DFT results

intermediate in the aqueous cleavage of the Al-O bond of [Al(OH)3-OSi(OH)3]⁻ (a cluster model of a silicate of Al) by F⁻, 3 further explicit waters, etchant at 1 mol/L, a path on which the metal first binds the new group; at this point: with the bond whole and a new group other than water on the metal / ωB97M-V/SMD//B3LYP-D4 (remark: continuum solvation is poor at so high a charge) / WBI of the Al–O bond to the leaving group: 0.59 / q_IAO(central Al): 1.53 e / charge of the departing O atom in the intrinsic atomic orbital basis: -1.09 e / Wiberg bond index of the newly formed Al–F bond: 0.54
clean (100) surface of TiN, reaction Ru(tmm)(CO)3 → Ru(tmm)(CO)2* + CO* (Ru(tmm)(CO)3 = tricarbonyl(trimethylenemethane)ruthenium) at a full inhibitor layer of bis(dimethylamino)dimethylsilane (bound by SiMe2(NMe2)2 → SiC4H12N* + C2H6N*; 1.1 per nm²), 1.78 nm² cell, gas at 10 Pa / transition-state theory on rev-vdW-DF2//r2SCAN+rVV10 (remark: not checked against measurements; its electronic state is in doubt; no saddle was found; the product can fall back, so it assumes a further step that takes 1 s; the products lie above the transition state; with estimated vibrations) / log10(net TOF / s⁻¹) at 150 °C, without competing reactions: -19.1 / log10(net TOF / s⁻¹) at 250 °C, without competing reactions: -18.1 / log10(net TOF / s⁻¹) at 350 °C, without competing reactions: -17.3
gaseous Si(NMe2)2(NEtMe), name: bis(dimethylamido)(ethylmethylamido)silicon / ωB97X-D3(BJ) / ZPE: 7.575 eV
bridged organosilica glass (SiCOH) with 25% CH2 and 75% O bridges (simulated as Si32C16O48H32), one triplet O2 molecule, at one cell's lowest site, centred 3.05 Å from the nearest atom of the undisturbed glass, closest contact O to H 2.65 Å, at rest / r2SCAN+rVV10 (remark: the glass is a bond-switching model; the search can miss sites where the gas takes an electron or reacts) / highest harmonic vibrational wavenumber of the guest in the rigid glass: 1630 cm⁻¹ / harmonic wavenumber ν̃ of the 2nd highest guest mode in a rigid glass matrix: 90 cm⁻¹ / guest harm. vib. freq. (3rd highest, glass fixed): 70 cm⁻¹ / 4th highest harmonic frequency of the guest (host atoms fixed): 60 cm⁻¹ / 5th highest harmonic frequency of the guest (host atoms fixed): 50 cm⁻¹ / 6th highest harmonic frequency of the guest (host atoms fixed): 30 cm⁻¹
amorphous InGaZnO4 (cooled at 3 K/ps), Zn atom (bonded to 4 O; 3.02 Å from the defect) at interstitial H (charge +1; as a hydroxyl; nearest metals Zn at 2.5 Å, Zn at 2.6 Å, In at 2.7 Å, Zn at 2.9 Å and Zn at 3.0 Å) / LAK on r2SCAN geometries (remark: such values missed their lab check; a learned potential made the glass) / ⁶⁷Zn NMR quadrupolar coupling parameter C_Q: 26.2 MHz
cubic AlIr in Pm-3m, No. 221, free-standing (111) nanofilm (thickness 0.43 nm), 5 atomic layers, both faces Al-terminated, 300 K, current along [10-1], by projection on atomic spheres / r2SCAN / relative contribution of atomic layer 1 from the top (aluminum) to the ballistic conductance: 7.8 % / relative contribution of atomic layer 2 from the top (iridium) to the ballistic conductance: 39.1 % / relative contribution of atomic layer 3 from the top (aluminum) to the ballistic conductance: 6.2 %
gas-phase reaction Mo(PF3)3 → Mo(PF3)2 + PF3 / ωB97M(2)//PBE0-D3(BJ) (remark: this method missed its lab check; a ground state's spin is unsure) / bond dissociation enthalpy at 298 K: 270.0 kJ/mol
gaseous InFI, name: fluoroiodoindium / r2SCAN-D4//ωB97X-D3(BJ) (remark: not checked against measurements; probably a little low, as the bonds to iodine come out too short) / EA_vert: 2.53 eV / VDE of the anion: 3.31 eV
gas-phase reaction TiCl4(CO) → TiCl4 + CO / PBE0-D3(BJ) / Ti-C internuclear distance to the outgoing ligand in the undissociated reactant: 2.409 Å / overall Wiberg-Mayer bond order between the leaving ligand and the rest of the complex: 0.27 / relaxed bond stiffness (inverse compliance) of the bond being cleaved: 28 N/m / Bader fragment charge of the leaving ligand before dissociation: 0.01 e / vertical bond dissociation energy, electronic energy only: 33 kJ/mol
Co(0001) + 1.2 Br nm⁻² (terrace), etch step *CoBr + *Br → CoBr2(g) (the Co is an adatom, and takes Br from the terrace), 0.84 nm² cell / rev-vdW-DF2//r2SCAN+rVV10 (remark: not checked against measurements; the open-shell product is less sure) / ΔEr for forming the separated products: 3.39 eV / reaction energy of the product desorption step: 3.34 eV
gas-phase reaction Fe(CO)4(NCMe) → Fe(CO)4 + MeCN, NCMe: acetonitrile / a collision-limit estimate on PBE0-D3(BJ) (remark: not checked against measurements; a ground state's spin is unsure) / upper bound on log10(k∞/s⁻¹) at 200 °C: 8.9 / upper bound on log10(k∞/s⁻¹) at 300 °C: 10.7 / upper bound on log10(k∞/s⁻¹) at 400 °C: 11.9
hexagonal Ru3YB2 in P6/mmm, No. 191, r2SCAN structure / HSE06 / ρλ along the a axis at constant λ: 12.8 ×10⁻¹⁶ Ω m² / c-axis ρ₀λ figure of merit in the constant-mean-free-path approximation: 7.74 ×10⁻¹⁶ Ω m² / resistivity times electron mean free path (same λ for all states, from the directional mean of the conductivity): 10.5 ×10⁻¹⁶ Ω m²
Si0.5Ge0.5(100)-(2×1):H (one H bonded to each dimer atom), band of the Ge-H stretch of GeH bonded to two Ge and Si (one mode per cell) at the reacting site before the step Si-H* + Hf(NMe2)4 → Si-Hf(NMe2)3* + HNMe2, 1.2 nm² cell / PBEsol (remark: one random arrangement of the alloy) / mean bond distance of the stretching bonds: 1.548 Å
non-crystalline In–Ga–Zn oxide with [In]:[Ga]:[Zn] = 3:1:1, O atom (bonded to 3 In and 1 Zn; 3.89 Å from the defect) at interstitial H (charge +1; as a hydroxyl; nearest metals In at 2.6 Å, In at 2.7 Å, In at 2.8 Å, Ga at 2.8 Å and In at 3.0 Å) / r2SCAN (remark: not checked against measurements; a learned potential made the glass; without the cell's charged background, about 0.2 eV higher per unit of positive charge; with the core hole its sign may differ) / O 1s XPS binding energy shift (initial-state approximation) referenced to the mean of all O sites in the defect-free film: 0.10 eV / initial-state O 1s core-level binding energy shift relative to the same atom in the defect-free structure: 0.16 eV
an isolated pair of neutral La and Ta atoms, lowest electronic state found, relative to the separate atoms / scalar-relativistic CCSD(T) (remark: not checked against measurements) / interatomic potential energy U(r) at r = 0.4 Å: 8667.7 eV / interatomic potential energy U(r) at r = 0.7 Å: 1340.7 eV / interatomic potential energy U(r) at r = 0.8 Å: 793.5 eV / interatomic potential energy U(r) at r = 0.9 Å: 488.4 eV / interatomic potential energy U(r) at r = 1 Å: 307.7 eV
a Ge dangling bond (backed by two Ge and one O) with added Cl near the interface of HfO2 on Ge(001), 0.3 Å into the Ge from interface 2, the lower (001) face of Ge against HfO2 / HISS (remark: one site in one model; the site was built around H, so may be tight; a lower structure may be missing; not checked against measurements) / ΔE_pass (molecular Cl2 reference, EF at Ge midgap, negative if exothermic): -0.90 eV / passivation energy with HCl, releasing 1/2 H2 (negative if exothermic, Fermi level at Ge midgap): 0.12 eV
the gas-phase reaction InMe(OH)2 → In(OH)2 + Me / a collision-limit estimate on ωB97M(2)//PBE0-D3(BJ) (remark: not checked against measurements) / upper bound on log10(k∞/s⁻¹) at 200 °C: -11.7 / upper bound on log10(k∞/s⁻¹) at 300 °C: -6.6 / upper bound on log10(k∞/s⁻¹) at 400 °C: -3.0
the gas-phase dissociative electron attachment e⁻ + CHI → CH + I⁻ / r2SCAN-D4//ωB97X-D3(BJ) (remark: not checked against measurements; a ground state's spin is unsure) / 0 K thermochemical threshold energy: -0.16 eV
Ti in place of one Mo atom 3.1 Å below the Si-terminated tetragonal MoSi2(112) surface / r2SCAN+rVV10 on rescaled rev-vdW-DF2 geometries (remark: the same calculation in rev-vdW-DF2 missed its lab check on pure metals) / substitution energy of Ti for Mo relative to bulk Ti and bulk Mo: 0.41 eV / energy of segregation from the corresponding site 5.0 Å deep to this site (negative if favorable): -0.14 eV
hexagonal palladium silicide (Pd2Si) in P-62m, No. 189, Si-site vacancy (V_Si), site of multiplicity 2 and symmetry -6.. / PBEsol + dilute-defect thermodynamics with r2SCAN vibrations (remark: the same calculation in r2SCAN missed its lab check on diffusion in compounds; the vibrations may not be converged with the k-points; the crystal distorts easily, so it may depend on the cell; may be far off, as the crystal is nearly unstable) / log10 ceq (per lattice site) at 400 °C, stoichiometric composition: -12.8 / log10 ceq (per lattice site) at 400 °C, Pd-rich by 0.2 at.%: -5.4 / log10 ceq (per lattice site) at 400 °C, Si-rich by 0.2 at.%: -20.2
atomic H adsorbed on Si-terminated CoSi2(111) precovered with 4.0 (Cp) per nm², 1.49 nm² cell / rev-vdW-DF2 (remark: this method missed its lab check on clean surfaces; the clean surface's cell may differ in width) / ΔE_ads relative to the clean surface (positive = weaker adsorption): -0.10 eV
pristine Ru(0001), reaction aniline → C6H6N* + H* (by C-H scission), 1.01 nm² cell / r2SCAN+rVV10 (remark: not checked against measurements) / reaction energy from the separated reactants to the adsorbed products: -3.14 eV
clean copper (100) surface, ordered monolayer of the thiol C18H38S (R-SH → RS* + ½ H2, R = octadecyl), 3.94 molecules per nm², 1 per cell / rev-vdW-DF2 (remark: not checked against measurements) / WF of the uncoated surface: 4.82 eV
H_1 on Al(111) / PBEsol (remark: not checked against measurements) / E_ads (vs. isolated atom, negative = bound): -2.212 eV
non-crystalline In–Ga–Zn oxide with [In]:[Ga]:[Zn] = 4:1:1, In atom (bonded to 5 O; 3.93 Å from the defect) at interstitial H (charge -1; as H on metal; nearest metals Zn at 1.7 Å, In at 2.1 Å, Ga at 2.2 Å, In at 3.2 Å and In at 3.7 Å) / r2SCAN (remark: not checked against measurements; a learned potential made the glass; usually not the lowest form at this charge; includes a lasting rearrangement of the glass; without the cell's charged background, about 0.2 eV higher per unit of positive charge; with the core hole its sign may differ) / In 1s XPS binding energy shift (initial-state approximation) referenced to the mean of all In sites in the defect-free film: -0.06 eV / initial-state In 1s core-level binding energy shift relative to the same atom in the defect-free structure: 0.17 eV
non-crystalline In–Ga–Zn oxide with [In]:[Ga]:[Zn] = 5:1:6, Zn atom (bonded to 4 O; 2.91 Å from the defect) at interstitial H (charge -1; as H on metal; nearest metals In at 2.1 Å, In at 2.2 Å, In at 2.2 Å, In at 2.9 Å and Zn at 2.9 Å) / r2SCAN (remark: not checked against measurements; a learned potential made the glass; usually not the lowest form at this charge; without the cell's charged background, about 0.2 eV higher per unit of positive charge; with the core hole its sign may differ) / Zn 1s XPS binding energy shift (initial-state approximation) referenced to the mean of all Zn sites in the defect-free film: 0.25 eV / initial-state Zn 1s core-level binding energy shift relative to the same atom in the defect-free structure: 0.09 eV
electron-impact cracking of CH2SH gas to CH2⁺ + SH + 2e⁻, parent molecule: sulfanylmethyl radical / CCSD(T)//ωB97X-D3(BJ) (remark: not checked against measurements) / 0 K thermochemical threshold energy: 14.11 eV
clean NiSi(010) surface (indexed in Pnma with b as the shortest axis), surface Si atom (bonded to 4 Ni and Si, and to C of the adsorbate; level with the adsorbate-free surface's top heavy atom; one of 2 alike) beside reacted hexafluorobutadiene (split into C4F5 (on Ni and Si) and F (on Si)), coverage 0.89 per nm² / PBEsol ΔSCF on r2SCAN+rVV10 geometries (remark: its lab check passed, but had no case like this; the thin slab distorts; the surface is metastable, as it has a lower form; other products may be lower) / binding energy Eb of the silicon 2p3/2 level with respect to the Fermi energy after calibration to one experimental line: 99.30 eV / Si 2p3/2 chemical shift referenced to the substrate's own Si 2p3/2 line: -0.47 eV
corundum (aluminum oxide), Se incorporated on the O sublattice (Se_O), net spin 1 μB at charge +1 and 0 μB at charge 0 / DD-r2SCAN (remark: one charge is never the lowest (negative U); such values missed their lab check) / emission FWHM at 0 K for electron capture in charge state +1: 0.74 eV / 0 K emission peak width (FWHM) for capture of a VBM hole by the 0 charge state: 0.71 eV
F on O's site in amorphous In-Ga oxide (In:Ga = 1:2), at an O site originally bonded to Ga at 1.88 Å, Ga at 1.94 Å, Ga at 2.03 Å, Ga at 2.07 Å, Fermi level at the conduction band minimum, against ½F2 and ½O2 / HISS (remark: a learned potential made the glass; not checked against measurements; one site in one model) / energy required to form the defect in charge state +1: 0.00 eV
amorphous oxide of indium, gallium and zinc, metal atomic ratio 5:1:3 / r2SCAN (remark: a learned potential made the glass) / share of linked metal-oxygen polyhedra that share a corner: 75 % / share of linked metal-oxygen polyhedra that share an edge: 24 % / share of linked metal-oxygen polyhedra that share a face: 1 %
the reaction CH2CH* → CH2* + CH* on Al/Rh-terminated RhAl(110) / rev-vdW-DF2 (remark: the saddle has no imaginary mode on a rigid slab) / carbon–carbon distance in the transition structure (bond being broken): 2.51 Å / Q_ads^TS (Bader, net): -1.28 e / ZPE correction to the forward barrier: -0.11 eV